Within DFT-r2SCAN, ordered Cd0.2Hg0.4Zn0.4Te (space group R3m) is found to have a bulk modulus B of 43 GPa.
RhNiCu2Al4 (space group Imm2) was studied in DFT-PBEsol, where its bulk modulus B equals 160 GPa.
Ni3Au2AgIn2 (space group Amm2) was studied in PET-OMat-S (machine-learned potential), where its bulk modulus B equals 128 GPa.
Within PET-MAD-S 1.6 (machine-learned potential), Zr3GeP (space group Cmcm) (remark: doubtful: it relaxed to a cell whose proportions differ from the given one's by over 8%) is found to have a bulk modulus B of 115 GPa.
Within DFT-PBEsol, CaYFe2O5 (space group P4/mmm) is found to have a bulk modulus B of 130 GPa.
Within r2SCAN+rVV10, I-copper tungsten sulfide is found to have a bulk modulus B of 32 GPa.
BaAuP (space group I-4m2) (on the lattice of SrAuP) was studied in DFT-PBEsol, where its bulk modulus B equals 102 GPa.
Within PET-OMAD-S (machine-learned potential), NbWSi2C4 (space group P3m1) is found to have a bulk modulus B of 213 GPa.
Within MACE-MPA-0 (machine-learned potential), ordered Al0.25Ga0.75Sb0.5As0.5 (space group R3m) is found to have a bulk modulus B of 53 GPa.
Within rev-vdW-DF2, PAt3 (space group R-3) is found to have a bulk modulus B of 14 GPa.
Within DFT-PBEsol, ordered Mg0.75Zn0.25O (space group Cmmm) (on the lattice of Mg3MnO4) is found to have a bulk modulus B of 147 GPa.
MnFe4Co15 (space group P4/mmm) was studied in PET-OMat-S (machine-learned potential), where its bulk modulus B equals 143 GPa.
Within MACE-MPA-0 (machine-learned potential), Y4CuO7 (space group C2/m) is found to have a bulk modulus B of 137 GPa.
Ta7Cr6 (space group R-3m) was studied in MACE-MPA-0 (machine-learned potential), where its bulk modulus B equals 216 GPa.
Nb3Ni4 (space group I4/mmm) was studied in MACE-MPA-0 (machine-learned potential), where its bulk modulus B equals 159 GPa.
Within DFT-PBEsol, ZrCu4Mg (space group F-43m) is found to have a bulk modulus B of 131 GPa.